| compound | system | functional | remark | result |
|---|---|---|---|---|
| bare MgO(100) surface | ordered monolayer of the thiol C12H26S (R-SH → RS* + H*, R = dodecyl, H* on a surface anion), coverage 3.25 molecules nm⁻², 2 per surface cell | rev-vdW-DF2 | protons moved, so the layer isn't quite the equation's product | total number of gauche linkages in the tails 0 per cell; average number of bonds anchoring the adsorbate to the surface 1.5 per molecule; mean bond length between adsorbate S and surface Mg 2.83 angstrom |
| bare RuO$_{2}$(110) surface | ordered monolayer of the sulfonic acid C12H26O3S (R-SO3H → RSO3* + H*, R = dodecyl, H* on a surface anion), coverage 3.4 molecules nm⁻², 2 per surface cell | rev-vdW-DF2 | r2SCAN+rVV10's magnetism here may be an artefact; without spin, though the layer may be magnetic | total number of gauche linkages in the tails 0 per cell; average number of bonds anchoring the adsorbate to the surface 1.5 per molecule; mean bond length between adsorbate O and surface Ru 2.08 angstrom |
| bare CoSi2(111), ending in a Si-Co-Si trilayer | ordered monolayer of the phosphonic acid C8H19O3P (R-PO(OH)2 → RPO3H* + ½ H2, R = octyl), coverage 3.28 molecules nm⁻², 2 per surface cell | rev-vdW-DF2 | includes a rearrangement of the surface | total number of gauche linkages in the tails 0 per cell; average number of bonds anchoring the adsorbate to the surface 2 per molecule; mean bond length between adsorbate O and surface Si 1.83 angstrom |
| (111) face of bare palladium | ordered monolayer of the phosphonic acid C10H6F17O3P (R-PO(OH)2 → RPO3H* + ½ H2, R = 1H,1H,2H,2H-perfluorodecyl), coverage 3.05 molecules nm⁻², 1 per surface cell | rev-vdW-DF2 | r2SCAN+rVV10's magnetism here may be an artefact | total number of gauche linkages in the tails 0 per cell; average number of bonds anchoring the adsorbate to the surface 2 per molecule; mean bond length between adsorbate O and surface Pd 2.15 angstrom |
| bare α-Al$_{2}$O$_{3}$(1$\bar{1}$02) slab | ordered monolayer of the thiol C10H5F17S (R-SH → RS* + H*, R = 1H,1H,2H,2H-perfluorodecyl, H* on a surface anion), coverage 2.05 molecules nm⁻², 1 per surface cell | rev-vdW-DF2 | - | total number of gauche linkages in the tails 1 per cell; average number of bonds anchoring the adsorbate to the surface 2 per molecule; adsorbate–surface F–Al bond length 2.13 angstrom; adsorbate–surface S–Al bond length 2.34 angstrom |
| (111) face of bare iridium | ordered monolayer of the thiol C12H23F3S (R-SH → RS* + ½ H2, R = 12,12,12-trifluorododecyl), coverage 3.93 molecules nm⁻², 1 per surface cell | rev-vdW-DF2 | - | total number of gauche linkages in the tails 0 per cell; average number of bonds anchoring the adsorbate to the surface 2 per molecule; mean bond length between adsorbate S and surface Ir 2.34 angstrom |
| (111) face of bare rhodium | ordered monolayer of the phosphonic acid C11H25O3P (R-PO(OH)2 → RPO3H* + ½ H2, R = undecyl), coverage 3.22 molecules nm⁻², 1 per surface cell | rev-vdW-DF2 | - | total number of gauche linkages in the tails 0 per cell; average number of bonds anchoring the adsorbate to the surface 2 per molecule; mean bond length between adsorbate O and surface Rh 2.12 angstrom |
| unpassivated (110) face of rutile-structured SnO$_{2}$ | ordered monolayer of the sulfonic acid C12H26O3S (R-SO3H → RSO3* + H*, R = dodecyl, H* on a surface anion), coverage 4.66 molecules nm⁻², 2 per surface cell | rev-vdW-DF2 | sensitive to the slab's thickness; not every molecule is bonded to the surface | total number of gauche linkages in the tails 0 per cell; average number of bonds anchoring the adsorbate to the surface 1 per molecule; mean bond length between adsorbate O and surface Sn 2.16 angstrom |
| (111) face of bare nickel | ordered monolayer of the alkyne C20H38 (R-C≡CH → RCC* + ½ H2, R = octadecyl), coverage 3.85 molecules nm⁻², 1 per surface cell | rev-vdW-DF2 | - | total number of gauche linkages in the tails 0 per cell; average number of bonds anchoring the adsorbate to the surface 5 per molecule; mean bond length between adsorbate C and surface Ni 1.93 angstrom |
| bare anatase TiO2(101) | ordered monolayer of the carboxylic acid C12H24O3 (R-COOH → RCOO* + H*, R = 11-hydroxyundecyl, H* on a surface anion), 5.17 molecules per nm², 2 per cell | rev-vdW-DF2 | - | total number of gauche linkages in the tails 0 per cell; average number of bonds anchoring the adsorbate to the surface 1 per molecule; mean bond length between adsorbate O and surface Ti 1.92 angstrom |
| (111) face of bare aluminum | ordered monolayer of the phosphonic acid C11H23O3P (R-PO(OH)2 → RPO3H* + ½ H2, R = undec-10-enyl), coverage 3.63 molecules nm⁻², 1 per surface cell | rev-vdW-DF2 | - | total number of gauche linkages in the tails 0 per cell; average number of bonds anchoring the adsorbate to the surface 2 per molecule; mean bond length between adsorbate O and surface Al 1.94 angstrom |
| bare AlN(10$\bar{1}$0) surface | ordered monolayer of the phosphonic acid C4H11O3P (R-PO(OH)2 → RPO3H* + H*, R = butyl, H* on a surface anion), coverage 2.59 molecules nm⁻², 2 per surface cell | rev-vdW-DF2 | protons moved, so the layer isn't quite the equation's product | total number of gauche linkages in the tails 0 per cell; average number of bonds anchoring the adsorbate to the surface 2 per molecule; mean bond length between adsorbate O and surface Al 1.77 angstrom |
| bare TiC(100) surface | ordered monolayer of the amine C12H27N (R-NH2 → RNH2*, R = dodecyl), coverage 4.29 molecules nm⁻², 2 per surface cell | rev-vdW-DF2 | - | total number of gauche linkages in the tails 0 per cell; average number of bonds anchoring the adsorbate to the surface 1 per molecule; mean bond length between adsorbate N and surface Ti 2.36 angstrom |
| 4H-SiC(0001), with one OH on each top Si atom | ordered monolayer of the silanetriol C11H26O3Si (O-H* + R-Si(OH)3 → O-Si(OH)2R* + H2O, R = undecyl), 4.07 molecules per nm², 1 per cell | rev-vdW-DF2 | on the hexagonally stacked one of this polytype's two terraces; the silanes aren't cross-linked | total number of gauche linkages in the tails 0 per cell; average number of bonds anchoring the adsorbate to the surface 1 per molecule; adsorbate–surface Si–O bond length 1.66 angstrom |
| unpassivated (110) face of rutile-structured GeO$_{2}$ | ordered monolayer of the alcohol C8H18O (R-OH → RO* + H*, R = octyl, H* on a surface anion), coverage 3.74 molecules nm⁻², 2 per surface cell | rev-vdW-DF2 | sensitive to the slab's thickness; protons moved, so the layer isn't quite the equation's product | total number of gauche linkages in the tails 0 per cell; average number of bonds anchoring the adsorbate to the surface 1 per molecule; mean bond length between adsorbate O and surface Ge 1.97 angstrom |
| bare GaN(10-10) | ordered monolayer of the phosphonic acid C12H24F3O3P (R-PO(OH)2 → RPO3H* + H*, R = 12,12,12-trifluorododecyl, H* on a surface anion), 3.04 molecules per nm², 1 per cell | rev-vdW-DF2 | protons moved, so the layer isn't quite the equation's product | total number of gauche linkages in the tails 0 per cell; average number of bonds anchoring the adsorbate to the surface 2 per molecule; mean bond length between adsorbate O and surface Ga 1.85 angstrom |
| (111) face of bare silver | ordered monolayer of the carboxylic acid C12H24O2 (R-COOH → RCOO* + ½ H2, R = undecyl), coverage 5.56 molecules nm⁻², 2 per surface cell | rev-vdW-DF2 | - | total number of gauche linkages in the tails 0 per cell; average number of bonds anchoring the adsorbate to the surface 2.5 per molecule; mean bond length between adsorbate O and surface Ag 2.32 angstrom |
| bare NiAl(110) surface | ordered monolayer of the thiol C11H24S (R-SH → RS* + ½ H2, R = undecyl), coverage 3.46 molecules nm⁻², 2 per surface cell | rev-vdW-DF2 | - | total number of gauche linkages in the tails 0 per cell; average number of bonds anchoring the adsorbate to the surface 2 per molecule; mean bond length between adsorbate S and surface Ni 2.29 angstrom; mean bond length between adsorbate S and surface Al 2.37 angstrom |
| unpassivated (010) face of β-Ga$_{2}$O$_{3}$ | ordered monolayer of the carboxylic acid C9H18O2 (R-COOH → RCOO* + H*, R = octyl, H* on a surface anion), coverage 1.46 molecules nm⁻², 1 per surface cell | rev-vdW-DF2 | - | total number of gauche linkages in the tails 0 per cell; average number of bonds anchoring the adsorbate to the surface 2 per molecule; mean bond length between adsorbate O and surface Ga 1.94 angstrom |
| bare WC(0001), ending in W | ordered monolayer of the amine C18H39N (R-NH2 → RNH2*, R = octadecyl), coverage 4.55 molecules nm⁻², 1 per surface cell | rev-vdW-DF2 | - | total number of gauche linkages in the tails 0 per cell; average number of bonds anchoring the adsorbate to the surface 1 per molecule; adsorbate–surface N–W bond length 2.32 angstrom |
| bare Au(111) | ordered monolayer of the sulfonic acid C12H26O3S (R-SO3H → RSO3* + ½ H2, R = dodecyl), 3.43 molecules per nm², 1 per cell | rev-vdW-DF2 | without the herringbone reconstruction | total number of gauche linkages in the tails 0 per cell; average number of bonds anchoring the adsorbate to the surface 2 per molecule; mean bond length between adsorbate O and surface Au 2.27 angstrom |
| bare RuAl(110) surface | ordered monolayer of the carboxylic acid C7H5F9O2 (R-COOH → RCOO* + ½ H2, R = 1H,1H,2H,2H-perfluorohexyl), coverage 2.28 molecules nm⁻², 2 per surface cell | rev-vdW-DF2 | r2SCAN+rVV10's magnetism here may be an artefact | total number of gauche linkages in the tails 0 per cell; average number of bonds anchoring the adsorbate to the surface 2 per molecule; adsorbate–surface O–Al bond length 1.93 angstrom; mean bond length between adsorbate O and surface Ru 2.12 angstrom |
| (0001) face of bare ruthenium | ordered monolayer of the phosphonic acid C6H6F9O3P (R-PO(OH)2 → RPO3H* + ½ H2, R = 1H,1H,2H,2H-perfluorohexyl), coverage 2.65 molecules nm⁻², 1 per surface cell | rev-vdW-DF2 | - | total number of gauche linkages in the tails 0 per cell; average number of bonds anchoring the adsorbate to the surface 3 per molecule; mean bond length between adsorbate O and surface Ru 2.23 angstrom |
| bare wurtzite ZnO(10-10) | ordered monolayer of the alcohol C10H5F17O (R-OH → RO* + H*, R = 1H,1H,2H,2H-perfluorodecyl, H* on a surface anion), 2.98 molecules per nm², 1 per cell | rev-vdW-DF2 | protons moved, so the layer isn't quite the equation's product | total number of gauche linkages in the tails 0 per cell; average number of bonds anchoring the adsorbate to the surface 1 per molecule; adsorbate–surface O–Zn bond length 2.05 angstrom |